Simulation summary

| crystal | space group | case | expt. | functional | remark | result |
|---|---|---|---|---|---|---|
| V4Rh | #12 | (010) surface, t_film = 8.3 Å | - | DFT-HSE06 | - | DOS within ~0.2 eV of E_F 0.749 states/eV per atom |
| TiSn2S6 | #162 | - | - | rev-vdW-DF2 | - | DOS within ~0.2 eV of E_F 0.168 states/eV per atom |
| Ag7Au2 | #12 | - | - | DFT-r2SCAN | - | calculated density 12.23 g cm⁻³; mean NN distance 2.890 Å; lattice constant a 9.622 Å; unit-cell parameter b 2.912 Å; lattice constant c 11.96 Å; angle β between the conventional lattice vectors a and c 111.4 ° |
| Cs2Rb3CuSb2 | #160 | - | - | DFT-PBEsol | - | volume per atom 39.8 Å3/atom |
| MnPdP | #157 | neutral phosphorus antisite on the manganese site, calculated in a cell of 27 atoms | - | DFT-HSE06 | - | DOS within ~0.4 eV of E_F 0.322 states/eV per atom; spin polarization P close to the Fermi level 0.07 %; net μ_spin per cell 26.89 μ_B; max. atomic spin moment m_s 3.790 μ_B |
| SrMg4Y3 | #123 | cadmium at the magnesium position, substitution level 1/16 | - | WC | - | DOS within ~0.4 eV of E_F 1.016 states/eV per atom |
| AgInGa4Te8 | #5 | - | - | DFT-r2SCAN | - | formation energy -0.40 eV per atom |
| rhombohedral β-CuCNS | - | bromine at the sulfur position, substitution level 1/8 | - | DFT-r2SCAN | - | mean separation between the doped site and its nearest neighbour (NN) 1.780 Å; relative change in volume per atom 4.268 % |
| B5PAs3Sb | R3m | (11-20) surface, 3.4 Å film | - | DFT-HSE06 | - | E_vac − E_VBM 5.91 eV |
| Zr2CuAg3Si4 | #21 | - | - | DFT-r2SCAN | - | volume per atom 16.3 Å3/atom |
| ordered GaP0.875As0.125 | #42 | indium at the gallium position (site 4 of 4), substitution level 1/24 | - | r2SCAN+D3(BJ) | - | ΔE_sub 0.46 eV |
| AlSb | F-43m | Nb substituting for Al, 1 in 16 | undoped AlSb (F-43m): band gap = 1.62 eV (300 K) | r2SCAN0 | - | theoretical maximum bandgap in the neighbourhood of the Fermi energy 2.370 eV; theoretical electronic gap between occupied and empty levels 2.370 eV; net μ_spin per cell 2 μ_B; max. atomic spin moment m_s 1.511 μ_B |
| La2Ir4CuAs3 | #115 | neutral interstitial arsenic, 30-atom host supercell, chemical potentials taken from the elemental phases | - | r2SCAN+D3(BJ) | doubtful: it includes the strain energy of another functional's geometry | formation enthalpy 2.47 eV |
| Ir4Ni5 | #139 | (100) surface, t_film = 7.8 Å | - | r2SCAN+rVV10 | doubtful: it includes the strain energy of another functional's geometry | E_surf 3.39 J/m^2 |
| Fe2ZnAl | #123 | neutral zinc vacancy, 32-atom host supercell, chemical potentials taken from the elemental phases | - | r2SCAN+rVV10 | doubtful: it includes the strain energy of another functional's geometry | formation enthalpy 1.56 eV |
| Na3NbS2Se2 | #42 | - | - | PBE0-1/3 | - | theoretical maximum bandgap in the neighbourhood of the Fermi energy 3.550 eV; theoretical electronic gap between occupied and empty levels 3.550 eV |